Crystal & Symmetry & Method & Remark & ΔH$_{f}$ [eV/atom] \\
\hline
Zr$_{2}$VSe$_{6}$ & R$\bar{3}$ & HSE06+D3(BJ) & doubtful: it includes the strain energy of another functional's geometry & -1.25 \\
ordered Cs$_{0.75}$Rb$_{0.25}$BrF & Amm2 & GGA-PBEsol & - & -1.90 \\
Zr$_{7}$TaC$_{4}$ & P3m1 & PET-MAD-S 1.6 (machine-learned potential) & - & -0.72 \\
Sn$_{3}$Si$_{4}$C$_{3}$ & Cm & vdW-DF-cx & doubtful: it includes the strain energy of another functional's geometry & 0.33 \\
MnNb$_{2}$Ge & Ama2 & PET-OMat-S (machine-learned potential) & - & -0.19 \\
Ti$_{2}$Pt$_{2}$S$_{5}$O$_{3}$ & Cm & r²SCAN & - & -1.21 \\
ZrNbSn$_{2}$Te$_{8}$ & Pm & rev-vdW-DF2 & - & -0.35 \\
Sc$_{8}$ZnCuSe$_{2}$S$_{4}$ & C2/m & GGA-PBEsol & - & -1.45 \\
Zr$_{2}$Zn$_{3}$ & Cmcm & r²SCAN & - & -0.31 \\
Y2IrNiAl & Imm2 & SevenNet-0 (machine-learned potential) & - & -0.77 \\
CaBiO$_{3}$ & R3 & r²SCAN & - & -2.02 \\
Ca$_{2}$LaGa$_{6}$ & P6/mmm & WC & doubtful: it includes the strain energy of another functional's geometry & -0.59 \\